r2SCAN+rVV10//rev-vdW-DF2 run on the reaction Ru(dmbd)(CO)3* → Ru(CO)3* + dmbd* on Ru(0001) precovered with 7.5 H per nm², 1.59 nm² cell, dmbd: 2,3-dimethylbutadiene (remark: the same calculation in rev-vdW-DF2 missed its lab check on clean surfaces' barriers; the clean surface's value is doubtful; DFT didn't follow the whole path) finished: ΔEa,app (covered − clean), with gas-phase reference states = 0.38 eV